DFT results

InO₆Sn₂Ta (P4/mmm) was studied in vdW-DF-cx, where its average electron effective mass equals 0.25 m_e.